At the r²SCAN+rVV10 level, an inhibitor layer of CF3COOH (bound by CF3COOH → C2OF3* + O* + ½ H2) on W (110), bare (1.48 nm² surface unit cell) (remark: this method missed its lab check on layers' densities and losses; the first product reacted further) shows a reaction energy per added molecule (from 0 to 0.7 per nm²) of -4.53 eV, a reaction energy per added molecule (from 0.7 to 1.3 per nm²) of -4.63 eV, a reaction energy per added molecule (from 1.3 to 2 per nm²) of -4.42 eV, a reaction energy per added molecule (from 2 to 2.7 per nm²) of -3.74 eV, a reaction energy per added molecule (from 2.7 to 3.4 per nm²) of -3.62 eV and a reaction energy per added molecule (from 3.4 to 4 per nm²) of -2.35 eV.

According to optB88-vdW on rev-vdW-DF2 geometries, an ordered monolayer of the carboxylic acid C11H5F17O2 (R-COOH → RCOO* + ½ H2, R = 1H,1H,2H,2H-perfluorodecyl) on bare (100)-oriented copper surface (remark: not checked against measurements; a small difference, which magnifies errors) has a reaction energy per added molecule (on going from 2.25 to 2.63 per nm², negative if favourable) of -2.6 eV and a reaction energy per added molecule (on going from 2.63 to 3.16 per nm², negative if favourable) of -1.4 eV.

According to r²SCAN+rVV10 on rev-vdW-DF2 geometries, an ordered monolayer of the phosphonic acid C2H7O3P (R-PO(OH)2 → RPO3H* + ½ H2, R = ethyl) on bare (0001)-oriented ruthenium surface (remark: not checked against measurements; a small difference, which magnifies errors) has a reaction energy per added molecule (on going from 3.17 to 3.97 per nm², negative if favourable) of -2.6 eV and a reaction energy per added molecule (on going from 3.97 to 4.54 per nm², negative if favourable) of -3.1 eV.

According to ωB97M-V//r²SCAN+rVV10, an inhibitor layer of (dimethylamino)trimethylsilane (bound by SiMe3(NMe2) + H* → SiC3H9* + C2H7N) on amorphous SiO2 with 4.1 OH per nm² (1.45 nm² cell) (remark: r2SCAN+rVV10 missed its lab check on layers' densities and losses; one patch of a glass that a learned potential made; the slab has a lower form) has a reaction energy per added molecule (from 0 to 0.7 per nm²) of -1.06 eV, a reaction energy per added molecule (from 0.7 to 1.4 per nm²) of -1.08 eV, a reaction energy per added molecule (from 1.4 to 2.1 per nm²) of -0.86 eV, a reaction energy per added molecule (from 2.1 to 2.8 per nm²) of -0.72 eV and a reaction energy per added molecule (from 2.8 to 3.4 per nm²) of -0.40 eV.

At the optB88-vdW on rev-vdW-DF2 geometries level, an ordered monolayer of the aminosilane C22H49NSi (O-H* + R-SiMe2(NMe2) → O-SiMe2R* + HNMe2, R = octadecyl) on OH-covered (0001) face of α-Al2O3 bearing 15.3 bridging OH groups per square nanometre (remark: not checked against measurements; a small difference, which magnifies errors) shows a reaction energy per added molecule (on going from 2.04 to 2.56 per nm², negative if favourable) of -2.6 eV and a reaction energy per added molecule (on going from 2.56 to 3.41 per nm², negative if favourable) of 1.2 eV.

According to optB88-vdW//r²SCAN+rVV10, an inhibitor layer of pivalic acid (bound by tBuCOOH + OH* → C5H9O2* + H2O) on amorphous HfO2 with 6.7 OH per nm² (1.19 nm² cell) (remark: r2SCAN+rVV10 missed its lab check on layers' densities and losses; one patch of a glass that a learned potential made) has a reaction energy per added molecule (from 0 to 0.8 per nm²) of -0.71 eV, a reaction energy per added molecule (from 0.8 to 1.7 per nm²) of -0.90 eV, a reaction energy per added molecule (from 1.7 to 2.5 per nm²) of -0.91 eV, a reaction energy per added molecule (from 2.5 to 3.3 per nm²) of -0.82 eV and a reaction energy per added molecule (from 3.3 to 4.2 per nm²) of 0.46 eV.

At the optB88-vdW//r²SCAN+rVV10 level, an inhibitor layer of hexafluoroacetylacetone (enol) (bound by Hhfac → C5HO2F6* + ½ H2) on clean TiN(100) (1.78 nm² surface unit cell) (remark: r2SCAN+rVV10 missed its lab check on layers' densities and losses; its electronic state is in doubt) shows a reaction energy per added molecule (from 0 to 0.6 per nm²) of -3.01 eV, a reaction energy per added molecule (from 0.6 to 1.1 per nm²) of -2.97 eV, a reaction energy per added molecule (from 1.1 to 1.7 per nm²) of -2.96 eV and a reaction energy per added molecule (from 1.7 to 2.2 per nm²) of -2.73 eV.

According to rev-vdW-DF2, an ordered monolayer of the sulfonic acid C4H10O3S (R-SO3H → RSO3* + H*, R = butyl, H* on a surface anion) on bare Cu2O(111) (remark: not checked against measurements; a non-stoichiometric surface may be more stable; a small difference, which magnifies errors; at one density or more, not every molecule is bonded to the surface; at one density or more, protons moved, so the layer isn't quite the equation's product; at one density or more, includes a rearrangement of the surface) has a reaction energy per added molecule (on going from 3.23 to 4.84 per nm², negative if favourable) of -0.8 eV.

At the r²SCAN+rVV10 level, an inhibitor layer of pyridine (bound by pyridine + H* → C5H6N*) on amorphous TiO2 surface with an OH density of 4.1 nm⁻² (1.46 nm² surface unit cell) (remark: this method missed its lab check on layers' densities and losses; one more molecule would fit; one patch of a glass that a learned potential made) shows a reaction energy per added molecule (from 0.7 to 1.4 per nm²) of -1.05 eV and a reaction energy per added molecule (from 1.4 to 2 per nm²) of -0.78 eV.

According to BEEF-vdW on rev-vdW-DF2 geometries, an ordered monolayer of the thiol C18H38S (R-SH → RS* + ½ H2, R = octadecyl) on bare Mo(110) (remark: not checked against measurements; a small difference, which magnifies errors) has a reaction energy per added molecule (on going from 3.58 to 4.09 per nm², negative if favourable) of -3.1 eV and a reaction energy per added molecule (on going from 4.09 to 4.77 per nm², negative if favourable) of -2.8 eV.

At the HSE06-D3(BJ)//r²SCAN+rVV10 level, an inhibitor layer of butylphosphonic acid (bound by BuPO3H2 + OH* → PC4H10O3* + H2O) on W native oxide, modeled as a-WO3 with 4.1 OH/nm² (1.46 nm² surface unit cell) (remark: r2SCAN+rVV10 missed its lab check on layers' densities and losses; one more molecule would fit; one patch of a glass that a learned potential made) shows a reaction energy per added molecule (from 0.7 to 1.4 per nm²) of -1.28 eV and a reaction energy per added molecule (from 1.4 to 2 per nm²) of -0.73 eV.

According to optB88-vdW on rev-vdW-DF2 geometries, an ordered monolayer of the sulfonic acid C12H26O3S (R-SO3H → RSO3* + H*, R = dodecyl, H* on a surface anion) on bare (-111) surface of the monoclinic polymorph of ZrO2 (remark: not checked against measurements; a small difference, which magnifies errors) has a reaction energy per added molecule (on going from 2.25 to 4.51 per nm², negative if favourable) of -2.9 eV.